Be$_2$IrO$_4$ [I$\bar{4}$2d] by r2SCAN → density 6.18 g/cm³, energy above competing phases 327 meV/atom, cohesive energy 5.51 eV/atom
CaY2HfSe6 [C2/m] by r2SCAN → density 5.02 g/cm³, energy above competing phases 27 meV/atom, cohesive energy 5.19 eV/atom
LiFe3Pt2O9 [P63/mcm] by r²SCAN+U → density 7.24 g/cm³, energy above competing phases 55 meV/atom
Cr$_2$S$_3$ [R$\bar{3}$c] by r²SCAN+rVV10 → density 3.93 g/cm³, cohesive energy 4.40 eV/atom [measured: Cr2S3 (phase not stated): cohesive energy = 4.05 eV per atom (heats of formation); Cr2S3 (rhombohedral, R-3): density = 3.77 g/cm³]
AuAlSi$_2$ [Pm] by r2SCAN → density 6.12 g/cm³, energy above competing phases 45 meV/atom, cohesive energy 4.25 eV/atom, states at Fermi level 0.16 per eV per atom
NiCoO$_3$ [R3c] by r²SCAN+U+rVV10 → density 6.31 g/cm³, states at Fermi level 0.112 per eV per atom
beta-Lu$_2$Si$_2$O$_7$ by r2SCAN → density 6.20 g/cm³, energy above competing phases -20 meV/atom, cohesive energy 6.89 eV/atom [measured: density = 6.23 g/cm³ (thortveitite type, monoclinic)]
BaMoAgP$_3$ [Pc] by r2SCAN → density 5.64 g/cm³, energy above competing phases 85 meV/atom, cohesive energy 4.10 eV/atom, states at Fermi level 0.33 per eV per atom